Simulation summary

With r2SCAN+rVV10, we obtain for the etch step *AlCl2 + *Cl → AlCl3(g) (the Al is an adatom, and takes Cl from the terrace) on RuAl(110) surface carrying 6.0 Cl atoms per nm² on its terrace (A = 1.00 nm² per surface cell) (remark: not checked against measurements; its electronic state is in doubt; r2SCAN+rVV10's magnetism here may be an artefact) an activation energy barrier of 0.22 eV and an overall barrier including desorption (largest rise from any state to a later one) of 2.46 eV.
Calculations on a primary knock-on silicon atom in ordered Si0.5Ge0.5 [F-43m, No. 216] (22.6 eV transferred to an atom coordinated to 4 Ge, single event, 144 atoms per cell, 0 K, initial momentum along [1 1 0.17], 28° off the direction to a bonded atom, Si lying 3.9 Å downrange at a lateral offset of 0.5 Å) with r2SCAN molecular dynamics yield a PKA displacement at t = 37.47 fs of 3.02 Å, a PKA displacement at t = 55.13 fs of 4.06 Å, a PKA displacement at t = 82.22 fs of 5.35 Å, a PKA displacement at t = 123.35 fs of 4.87 Å, a PKA displacement at t = 187 fs of 5.04 Å and a PKA displacement at t = 277.47 fs of 4.92 Å.
Calculations on an isolated pair of neutral N and Nb atoms (lowest electronic state found, relative to the separate atoms) with scalar-relativistic Hartree-Fock (remark: not checked against measurements) yield an interatomic potential energy U(r) at r = 0.15 Å of 9487.2 eV, an interatomic potential energy U(r) at r = 0.2 Å of 5574.7 eV, an interatomic potential energy U(r) at r = 0.25 Å of 3573.7 eV, an interatomic potential energy U(r) at r = 0.3 Å of 2356.2 eV, an interatomic potential energy U(r) at r = 0.35 Å of 1604.7 eV and an interatomic potential energy U(r) at r = 0.4 Å of 1129.2 eV.
With rev-vdW-DF2//r2SCAN+rVV10, we obtain for the reaction Al* + 3 F* + 2 Hdmae(g) → Al vacancy + AlF(dmae)2(g) + 2 HF(g) (dmae = 2-dimethylaminoethoxide) at a top Al atom (originally bonded to 3 O and 3 F) on fluorinated alpha-Al2O3(0001), 15.3 F/nm² (A = 1.37 nm² per surface cell) (remark: r2SCAN+rVV10 missed its lab check on which materials etch) a net reaction energy per atom removed of 3.14 eV.